| Compound | Space group | System | Functional | Remark | Result |
|---|---|---|---|---|---|
| Ag3TeO3F3 | R3 | - | DFT (r2SCAN) | - | energy of formation -1.1 eV per atom |
| Al7NP6 | R3m | - | DFT (r2SCAN) | - | volume 19 Å³ per atom |
| La2HfRh4Ge3 | P-4m2 | -1% (100) biaxial strain | DFT (PBEsol) | - | density of states within about 0.2 eV of the Fermi level 0.511 states/eV per atom; energy relative to the unstrained cell 2.326 meV/atom; mean in-plane stress, positive in tension -1.908 GPa |
| ordered InSe1.25S0.75 | Cm | Cm chemical order, 52% hetero-pairs | DFT-LDA | doubtful: it includes the strain energy of another functional's geometry | energy of formation -0.4 eV per atom |